## MnBi$_{2}$S$_{2}$Te$_{2}$ (R3m)
DFT-LDA results
hole effective mass (harmonic mean over directions): 0.219 m_e
maximum atom-resolved spin moment: 4.576 μB

## K$_{5}$Sr$_{2}$As$_{3}$ (I4/mmm)
PBE+D3(BJ) results
hole effective mass (harmonic mean over directions): 0.502 m_e

## YInGa2Al2N6 (Cm)
DFT (PBEsol) results
hole effective mass (harmonic mean over directions): 1.286 m_e
excess enthalpy over a mechanical mixture of Cm InGaAlN$_{3}$ and Cm YGaAlN$_{3}$: 6.262 meV/atom

## Al$_{4}$PSb$_{2}$As (I$\bar{4}$)
DFT (PBEsol) results
hole effective mass (harmonic mean over directions): 0.261 m_e
arithmetic mean of the Voigt and Reuss shear moduli: 34.69 GPa
polycrystalline Young's modulus (Hill): 88.40 GPa
highest Gamma-point phonon wavenumber of the calculated cell: 397.9 cm-1
excess enthalpy over a mechanical mixture of I$\bar{4}$2m Al$_{4}$PAs$_{3}$ and I$\bar{4}$2m Al$_{4}$PSb$_{3}$: 4.707 meV/atom
VRH Poisson's ratio: 0.274

## ordered Cd$_{0.5}$Mg$_{0.5}$Cl$_{2}$ (C2/m)
r2SCAN+D3(BJ)-ATM results
hole effective mass (harmonic mean over directions): 1.510 m_e

## Sc$_{2}$AlN$_{3}$ (C2/c)
RPBE results
hole effective mass (harmonic mean over directions): 0.411 m_e

## alpha-MgCl2 (R-3m), sheet, 2 layers
r2SCAN+D3(BJ) results
hole effective mass (harmonic mean over directions): 6.306 m_e

## RbK2AuO (P4/mmm)
LAK results
remark: doubtful
hole effective mass (harmonic mean over directions): 1.701 m_e